Calculated properties

Within r2SCAN+rVV10, wurtzite GaN with In on 8.33% of the cation sites (stress-free, one quasi-random Ga44In4N48 cell, single domain) (remark: not checked against measurements) is found to have an elastic constant C11 of 348 GPa, an elastic constant C12 of 135 GPa, an elastic constant C13 of 99 GPa, an elastic constant C33 of 382 GPa and an elastic constant C44 of 91 GPa. Within ωB97M-V/SMD//B3LYP-D4, the aqueous cleavage of the Si-N bond of Si(NH2)2(OH)-NH2 (a cluster model of silicon nitride) by acid hydrolysis with H3O⁺ (3 further explicit waters, etchant at 1 mol/L, an alternative to the lowest path found, associative path) (remark: this method missed its lab check; a structure keeps a stray imaginary mode; ωB97M-V's Si-N barriers are far below those from measured etch rates) is found to have a Gibbs energy barrier at 25 °C (largest rise from the reactants or any minimum reached first) of 33.5 kJ/mol. Within HSE06 on r2SCAN geometries, the I1 stacking fault on (0001) in InN (space group P63mc) (under 2% tensile biaxial strain in the plane) (remark: not checked against measurements) is found to have a fault energy of 66.9 mJ/m². An O atom (bonded to 1 In, 1 Ga and 2 Zn at 1.84 to 2.39 Å) in amorphous In-Ga-Zn oxide (In:Ga:Zn = 2:2:1) (defect-free, quenched sample 4) was studied in DFT (r2SCAN) (remark: such values missed their lab check; a learned potential made the glass), where its quadrupole coupling C_Q of ¹⁷O equals -3.15 MHz and its field-gradient asymmetry η equals 0.63. MoCl adsorbed on Si-terminated tetragonal MoSi2(112) was studied in r2SCAN+rVV10//rev-vdW-DF2 (remark: the same calculation in rev-vdW-DF2 missed its lab check), where its formation energy (against Mo(s), HCl(g) and H2(g)) equals -1.59 eV. The band of the O-H stretch of hydrogen-bonded OH bonded to Si (the higher in wavenumber of 2 such; one mode per cell) at the reacting site after the step O-H* + Hf(OMe)4 → O-Hf(OMe)3* + MeOH on hydroxylated (101) face of α-cristobalite SiO$_{2}$ with 4.9 OH nm⁻² present as single silanols (1.6 nm² cell) was studied in rev-vdW-DF2 (remark: such values missed their lab check in r2SCAN+rVV10; the product may have lower forms), where its harmonic wavenumber equals 3245 cm-1. The complex formed by the hydrogen interstitial and fluorine at the oxygen position in m-HfO$_{2}$ (on the O site with 3 Hf neighbours at a mean 2.08 Å, net spin 0 μB at charge +2 and 1 μB at charge +1) was studied in hybrid DFT (HSE06) (remark: one charge is never the lowest (negative U); the pair isn't bound at some charges; the host also self-traps holes; such values missed their lab check), where its emission width at 0 K (hole capture at charge +1) equals 0.54 eV. Within hybrid DFT (HSE06), a threefold-coordinated C atom (Si_3≡C•) near the interface of SiO$_{2}$ on polar 4H-SiC faces (0.8 Å into the 4H-SiC from interface 2, the C face, (000-1), of 4H-SiC against SiO2, total charge +1, reaction: C-H + H in a bond of the channel → bare C + H2) (remark: one path at one site in one model; an end point may not be fully relaxed; the path dips below its start; this method missed its lab check) is found to have a reaction energy (final less initial state) of 1.69 eV. H$_{3}$PO$_{4}$-mediated Si–N bond cleavage in the Si(NH$_{2}$)(OH)$_{2}$-NHSiH$_{3}$ cluster model of SiN_x in water (3 further explicit waters, etchant at 1 mol/L, associative path) was studied in r2SCAN-D4/SMD//B3LYP-D4 (remark: this method missed its lab check; probably overstates the barrier, as another protonated group would leave first; ωB97M-V's Si-N barriers are far below those from measured etch rates), where its Gibbs energy barrier at 25 °C (largest rise from the reactants or any minimum reached first) equals 24.3 kJ/mol and its log10 of the Eyring rate per bond in s⁻¹ (25 °C, 1 mol/L of etchant) equals 8.5. Within DFT (r2SCAN), Heusler Pd2HfAl (space group Fm-3m) (remark: not checked against measurements; the lattice has imaginary phonons at 295 K in one or more functionals) is found to have a share of the projected density of states at the Fermi level (Pd p orbitals) of 2 % and a share of the projected density of states at the Fermi level (Pd d orbitals) of 33 %. A Zn atom (bonded to 4 O; 3.55 Å from the defect) at interstitial H (charge -1; as H on metal; nearest metals Ga at 1.6 Å, Zn at 2.1 Å, In at 3.1 Å, Zn at 3.2 Å and In at 3.3 Å) in amorphous In-Ga-Zn oxide (In:Ga:Zn = 3:1:2) was studied in HSE06 on r2SCAN geometries (remark: such values missed their lab check; a learned potential made the glass; usually not the lowest form at this charge; includes a lasting rearrangement of the glass), where its quadrupole coupling C_Q of ⁶⁷Zn equals 35.3 MHz. Within rev-vdW-DF2, the reaction CO* → C* + O* on Al-terminated θ-CuAl2(001) precovered with 10.9 O per nm² (1.46 nm² cell) (remark: this method missed its lab check on clean surfaces' barriers; the surface itself rearranges; the layer rearranges into a higher form than its reference, and a lower one may exist; the layer has a lower arrangement that the search missed; the saddle has no imaginary mode on a rigid slab; may include a further rebuilding of the surface; the saddle is mainly another motion than the bond's breaking) is found to have a reverse activation barrier from the separately adsorbed products of 3.20 eV.